HSE06@PBE gives a nanosheet of NaBiCl4 (strained +4% along both in-plane axes) an electron affinity of 4.54 eV.
DFT (PBEsol) predicts that RuIrSi4 (space group R-3m) (external pressure of 2.5 GPa) has a lattice constant a of 3.806 Å, a lattice constant c of 21.18 Å, a density of 7.604 g/cm³, a mean distance to the nearest neighbour of 2.442 Å and a mean distance from the Ir site to its 8 nearest neighbours of 2.457 Å.